Relaxed structures from a DFT study of amorphous Ti72N18O10; melt-quenched

They can include metastable forms, forms that only their symmetry keeps from distorting, and reference structures, such as a clean host or a free molecule. Many lattices were held, and may come from another functional. Learned potentials proposed many of the starting structures, and made any amorphous part.

A cell of the glass (25 N, 14 O and 101 Ti atoms), relaxed in PBEsol with its volume free:
140
Lattice="12.3188 0 0 0 12.3188 0 0 0 12.3188" pbc="T T T"
Ti 2.747 0.424 0.041
Ti 1.388 3.474 0.028
N 9.629 5.286 0.025
Ti 0.06 0.947 0.173
Ti 6.455 1.898 0.213
Ti 7.892 4.274 0.41
Ti 6.197 7.057 0.416
Ti 3.236 10.299 0.448
Ti 6.211 9.816 0.536
Ti 11.604 9.306 0.638
Ti 9.297 1.51 0.69
Ti 3.965 2.706 0.683
O 1.25 9.684 0.708
N 10.008 8.129 0.872
N 9.102 11.651 0.954
O 3.366 4.526 1.066
Ti 0.632 5.954 1.116
O 2.422 7.023 1.217
N 12.177 4.067 1.304
Ti 8.709 6.682 1.27
Ti 4.134 8.178 1.644
N 6.971 5.717 1.673
Ti 5.013 12.276 1.686
Ti 5.36 4.59 1.846
Ti 9.012 9.684 1.814
Ti 10.362 4.762 1.93
N 4.688 10.238 1.886
Ti 0.989 11.241 1.898
Ti 10.617 12.02 2.213
Ti 7.678 12.1 2.248
O 0.13 0.647 2.295
Ti 11.476 2.378 2.34
Ti 1.401 8.438 2.431
Ti 1.948 1.671 2.664
Ti 2.931 5.607 2.694
Ti 10.983 7.51 2.704
Ti 7.027 2.376 3.098
N 9.458 6.145 3.059
Ti 0.501 4.51 3.25
Ti 6.129 6.987 3.202
Ti 7.822 4.948 3.322
Ti 6.09 9.88 3.328
Ti 3.283 10.842 3.298
Ti 4.423 2.342 3.457
Ti 11.44 10.045 3.695
N 9.775 8.977 3.761
N 0.623 2.578 3.93
N 0.131 8.308 4.049
Ti 3.799 8.138 4.246
Ti 9.302 1.032 4.269
Ti 8.582 7.518 4.263
O 10.567 11.737 4.319
Ti 0.151 0.495 4.455
Ti 6.416 0.045 4.608
Ti 10.464 5.496 4.638
Ti 8.597 10.445 4.636
Ti 4.872 4.729 4.854
Ti 1.099 6.716 4.852
O 5.323 6.927 5.01
Ti 1.473 9.571 5.012
N 7.595 1.766 5.067
Ti 11.286 2.941 5.051
Ti 2.174 3.657 5.107
N 6.574 10.456 5.279
Ti 3.268 0.839 5.388
Ti 10.883 8.111 5.502
Ti 8.48 3.526 5.579
N 2.483 7.948 5.702
Ti 4.464 10.58 5.808
Ti 6.877 5.798 5.88
Ti 6.455 8.577 5.897
O 1.316 1.013 6.072
N 5.11 0.136 6.223
Ti 5.964 2.002 6.2
N 10.217 4.304 6.238
Ti 10.345 11.619 6.348
O 3.548 4.926 6.444
Ti 4.028 6.987 6.519
O 5.914 4.046 6.678
Ti 12.134 4.776 6.718
Ti 8.548 1.162 6.944
O 1.239 9.994 6.906
Ti 11.827 1.308 7.121
Ti 9.346 5.963 7.067
Ti 11.705 9.66 7.312
Ti 6.684 11.201 7.35
Ti 1.65 11.806 7.308
Ti 4.073 3.175 7.449
Ti 1.618 2.513 7.534
Ti 1.883 8.311 7.526
Ti 2.054 5.362 7.748
N 6.993 9.153 7.84
Ti 9.048 9.165 7.902
Ti 4.181 0.498 7.97
Ti 10.022 3.271 7.971
N 10.243 0.662 8.123
Ti 7.361 4.069 8.181
Ti 5.032 5.321 8.202
Ti 7.223 7.077 8.19
Ti 4.924 8.913 8.219
Ti 11.719 6.99 8.284
O 3.1 2.138 8.908
O 1.372 7.008 8.881
Ti 6.591 1.265 9.042
Ti 11.762 11.638 8.955
Ti 8.994 11.77 9.202
O 1.352 11.473 9.332
Ti 12.271 3.821 9.546
Ti 3.324 6.998 9.517
Ti 3.256 10.805 9.579
N 6.99 11.71 9.619
Ti 3.019 4.093 9.842
Ti 7.014 9.721 9.819
Ti 1.495 1.23 9.902
N 10.182 3.429 9.985
N 9.084 9.718 9.961
Ti 10.885 1.463 10.117
Ti 9.298 5.296 10.121
Ti 11.024 9.194 10.058
N 4.513 5.487 10.165
Ti 6.196 6.743 10.295
Ti 4.331 1.853 10.434
Ti 0.967 5.922 10.513
Ti 8.412 2.483 10.57
Ti 5.9 4.043 10.697
N 9.27 0.623 10.919
O 2.561 9.518 10.903
Ti 5.321 11.78 10.911
N 0.182 2.389 11.073
Ti 4.528 8.771 11.071
Ti 0.954 10.845 11.204
N 6.606 8.475 11.355
Ti 8.678 8.532 11.524
Ti 10.394 11.383 11.711
Ti 7.785 11.857 11.714
Ti 10.958 3.69 11.93
Ti 1.746 8.023 11.903
Ti 3.645 5.877 12.007
Ti 10.969 6.79 11.962
N 4.687 0.957 12.216

A cell of the glass (25 N, 14 O and 101 Ti atoms), relaxed in PBEsol with its volume free:
140
Lattice="12.3186 0 0 0 12.3186 0 0 0 12.3186" pbc="T T T"
Ti 7.134 1.666 0.04
Ti 11.955 8.963 0.202
Ti 3.028 5.227 0.28
Ti 1.878 10.529 0.305
O 8.952 5.843 0.47
Ti 10.197 2.166 0.724
Ti 0.347 6.101 0.803
Ti 11.465 11.645 0.786
Ti 1.431 0.981 0.863
Ti 6.555 8.929 1.002
Ti 9.247 9.814 1.067
Ti 7.959 4.104 1.178
O 2.263 6.737 1.372
Ti 5.832 6.16 1.457
O 8.416 2.106 1.687
O 7.443 10.682 1.734
Ti 4.381 1.751 1.824
Ti 2.123 3.392 1.901
Ti 8.367 7.169 1.866
O 11.036 9.898 1.87
Ti 8.625 0.042 2.063
Ti 10.194 5.316 2.1
Ti 4.219 9.256 2.272
O 2.266 9.698 2.425
N 5.289 7.693 2.468
Ti 3.02 11.683 2.536
Ti 10.967 7.976 2.594
Ti 5.84 11.625 2.604
Ti 4.79 4.14 2.723
N 12.004 6.104 2.665
Ti 1.269 7.777 2.777
Ti 0.474 10.411 2.751
Ti 11.593 0.869 2.915
Ti 12.134 3.822 2.883
Ti 6.812 2.146 2.959
Ti 3.613 6.438 2.99
N 3.349 2.84 3.346
Ti 7.859 9.724 3.401
Ti 9.455 2.41 3.551
Ti 7.456 4.965 3.67
Ti 10.293 10.813 3.728
Ti 1.967 1.382 3.844
N 4.333 10.75 3.82
N 9.725 0.414 3.852
N 6.076 3.581 4.238
Ti 6.164 7.445 4.305
Ti 9.04 7.471 4.534
Ti 11.973 6.055 4.61
Ti 2.812 9.463 4.562
Ti 7.807 0.054 4.672
Ti 2.243 4.055 4.681
Ti 4.61 2.325 4.798
O 0.081 4.106 4.868
Ti 9.766 4.727 5.039
Ti 11.966 8.746 5.129
N 7.474 8.774 5.137
Ti 5.813 10.148 5.127
Ti 2.07 6.845 5.246
Ti 0.59 11.369 5.314
Ti 3.505 12.042 5.297
Ti 12.248 2.113 5.361
Ti 5.093 5.027 5.426
N 9.76 2.786 5.534
Ti 7.528 2.854 5.561
N 1.534 0.735 5.798
Ti 8.879 9.999 5.929
Ti 9.911 0.856 6.004
N 3.747 3.674 6.093
N 2.434 10.586 6.197
N 5.993 6.581 6.33
O 4.272 1.262 6.5
Ti 4.214 7.576 6.533
Ti 10.24 7.02 6.668
Ti 2.481 2.134 6.817
Ti 7.62 5.328 6.752
Ti 5.776 0.2 6.865
Ti 0.203 4.17 6.918
Ti 7.134 8.078 6.982
Ti 1.628 8.954 7.125
N 2.318 6.979 7.201
Ti 4.17 10.096 7.275
Ti 2.922 4.98 7.359
Ti 11.499 10.403 7.444
Ti 5.389 3.212 7.471
Ti 9.585 3.325 7.537
N 7.486 3.375 7.543
O 9.4 10.567 7.718
Ti 1.706 11.736 7.725
Ti 0.401 6.502 7.837
N 9.75 1.386 8.099
Ti 7.689 1.435 8.209
Ti 11.896 1.444 8.166
Ti 7.351 10.736 8.232
Ti 5.634 6.067 8.433
N 1.708 1.237 8.56
O 10.911 7.309 8.58
Ti 9.586 8.794 8.601
N 0.771 10.055 8.635
O 7.496 8.802 8.803
N 6.281 0.168 8.859
Ti 9.876 11.947 9.01
Ti 9.473 5.956 9.125
Ti 3.005 7.24 9.059
Ti 1.704 3.061 9.324
Ti 5.501 8.78 9.4
Ti 4.702 11.45 9.447
Ti 11.507 3.841 9.522
Ti 7.325 4.039 9.532
N 9.466 4.009 9.539
Ti 0.082 8.304 9.664
Ti 2.543 9.849 9.721
Ti 4.102 4.43 9.882
Ti 5.442 1.724 10.108
Ti 9.438 2.052 10.186
Ti 2.225 0.357 10.337
Ti 12.201 10.901 10.273
N 5.946 5.302 10.388
Ti 1.148 5.744 10.442
N 3.672 8.388 10.533
Ti 8.036 8.965 10.723
Ti 7.135 11.787 10.668
Ti 11.94 1.202 10.966
O 2.314 4.122 10.96
Ti 4.785 6.772 11.171
O 11.01 2.952 11.346
N 6.255 8.273 11.357
Ti 9.733 4.524 11.532
Ti 7.416 6.348 11.51
N 0.159 7.286 11.458
Ti 9.619 11.888 11.591
N 0.774 12.04 11.734
Ti 3.209 2.491 11.753
Ti 10.359 7.029 11.771
Ti 4.582 9.655 11.758
O 8.204 10.511 11.793
Ti 2.215 7.875 11.92
Ti 0.529 3.62 11.999
Ti 5.661 3.975 12.043
N 5.104 1.929 12.158
Ti 4.502 12.28 12.215

A cell of the glass (25 N, 14 O and 101 Ti atoms), relaxed in PBEsol with its volume free:
140
Lattice="12.2862 0 0 0 12.2862 0 0 0 12.2862" pbc="T T T"
Ti 3.895 3.716 0.003
Ti 7.286 10.075 0.004
Ti 6.781 2.787 0.123
O 1.048 6.498 0.104
Ti 5.041 8.201 0.14
N 3.331 11.336 0.148
Ti 8.92 4.79 0.198
Ti 4.1 0.938 0.299
Ti 2.606 9.43 0.295
Ti 6.924 0.235 0.423
Ti 9.683 11.515 0.445
N 11.533 2.123 0.647
N 10.995 4.914 0.69
Ti 2.997 6.499 0.79
O 2.331 4.465 0.979
Ti 7.465 7.42 1.005
Ti 9.761 8.703 1.015
Ti 1.432 2.543 1.065
N 0.835 9.973 1.2
Ti 1.632 11.836 1.208
N 8.61 3.061 1.252
O 7.204 5.444 1.292
Ti 0.407 8.005 1.313
Ti 0.564 5.133 1.641
Ti 4.788 10.726 1.666
Ti 10.61 3.407 1.987
Ti 10.301 6.206 2.087
Ti 11.405 0.883 2.153
Ti 5.175 2.861 2.234
Ti 11.378 10.45 2.243
Ti 8.592 1.317 2.383
Ti 5.387 6.033 2.404
O 9.803 11.93 2.47
Ti 7.553 4.029 2.666
Ti 3.683 8.343 2.705
Ti 8.051 10.677 2.728
O 12.146 6.684 2.786
O 3.486 6.272 2.957
Ti 3.213 1.293 3.098
O 6.859 7.136 3.09
N 9.737 9.368 3.103
Ti 1.476 9.749 3.108
Ti 6.004 0.541 3.308
N 5.642 4.398 3.533
Ti 8.599 7.778 3.515
O 5.957 10.83 3.538
Ti 1.675 6.856 3.626
Ti 0.857 2.922 3.743
Ti 3.41 4.34 3.722
O 1.362 4.829 3.686
Ti 6.002 8.81 3.747
Ti 11.287 8.218 3.906
N 9.974 6.447 4.059
Ti 1.009 0.106 4.203
Ti 3.836 10.819 4.206
Ti 11.669 5.335 4.308
Ti 10.161 12.129 4.439
Ti 10.746 2.526 4.678
Ti 6.719 5.865 4.783
N 1.732 10.532 4.849
Ti 9.083 4.638 4.863
Ti 5.799 3.052 5.001
Ti 8.126 1.605 5.118
Ti 4.167 6.795 5.131
Ti 9.257 9.802 5.12
N 6.23 0.966 5.31
Ti 2.191 8.591 5.575
Ti 4.268 0.876 5.682
Ti 6.513 11.149 5.654
Ti 1.631 5.251 5.852
Ti 9.791 7.029 5.927
N 10.829 8.765 5.919
Ti 12.184 10.265 5.947
N 9.927 1.127 5.988
N 4.425 11.151 6.145
Ti 1.832 2.43 6.191
O 5.654 5.088 6.214
Ti 2.371 11.432 6.418
Ti 11.812 0.699 6.602
Ti 7.293 8.3 6.618
Ti 3.943 4.318 6.727
Ti 11.505 4.288 6.737
Ti 0.043 7.564 6.746
Ti 4.659 9.161 6.72
N 8.047 10.15 6.707
Ti 9.056 11.966 7.16
Ti 9.506 2.675 7.305
Ti 6.622 1.07 7.357
Ti 6.826 3.925 7.42
N 0.658 11.38 7.508
Ti 9.732 9.258 7.707
Ti 5.499 6.455 7.904
Ti 2.634 6.816 7.949
Ti 4.134 1.938 8.108
Ti 9.179 6.17 8.167
N 5.989 8.456 8.234
Ti 4.346 11.456 8.235
Ti 1.675 0.7 8.267
O 8.503 4.166 8.492
N 3.936 5.313 8.537
Ti 1.678 9.79 8.482
Ti 6.937 10.349 8.524
Ti 2.277 4.011 8.625
O 0.853 7.543 8.664
N 6.04 2.404 8.754
O 9.008 10.844 8.867
Ti 11.897 2.353 9.029
Ti 0.108 5.507 9.063
Ti 11.747 11.472 9.156
Ti 11.367 8.083 9.424
Ti 4.351 8.76 9.457
Ti 5.014 3.913 9.639
Ti 7.803 2.653 9.665
N 10.637 6.247 9.693
O 3.347 10.448 9.73
N 0.636 0.712 9.945
Ti 9.976 4.329 9.859
Ti 7.303 5.284 9.874
N 0.78 3.686 9.97
Ti 6.862 8.023 10.139
Ti 8.883 0.114 10.152
Ti 5.831 0.945 10.216
Ti 3.96 6.266 10.371
Ti 9.407 9.748 10.509
Ti 2.038 2.148 10.612
Ti 1.547 7.594 10.639
Ti 2.123 11.677 10.701
Ti 9.116 6.956 10.836
N 10.64 11.372 10.911
Ti 4.868 10.861 11.136
N 7.63 1.389 11.174
Ti 1.683 4.854 11.326
N 3.35 7.944 11.415
Ti 11.875 0.589 11.607
Ti 11.767 3.574 11.64
Ti 11.439 6.362 11.642
N 8.308 8.498 11.717
Ti 12.053 10.005 11.708
Ti 9.477 1.98 12.088
Ti 5.885 5.49 12.097
